{"compound": "clean NiSi(010) surface (indexed in Pnma with b as the shortest axis)", "system": "surface Ni atom (bonded to 4 Si, and to 2 Si of the adsorbate; 0.2 Å above the adsorbate-free surface's top heavy atom) beside reacted Si2H6 (split into H4Si2 (on Ni) and 2 × H (on Si)), coverage 0.89 per nm²", "method": "RPBE ΔSCF on r2SCAN+rVV10 geometries", "remark": "its lab check passed, but had no case like this; the thin slab distorts; the surface is metastable, as it has a lower form; other products may be lower", "Ni 2p3/2 BE shift from the substrate signal [eV]": -0.10}
{"compound": "amorphous phase of In-Ga-Zn-O with 5:1:3 cation stoichiometry", "system": "Zn atom (bonded to 4 O; 2.24 Å from the defect) at interstitial H (charge +1; as a hydroxyl; nearest metals Zn at 2.2 Å, Ga at 2.4 Å, In at 2.5 Å, In at 2.8 Å and In at 2.9 Å)", "method": "LAK on r2SCAN geometries", "remark": "such values missed their lab check; a learned potential made the glass", "⁶⁷Zn quadrupole coupling constant (C_Q) [MHz]": 19.7}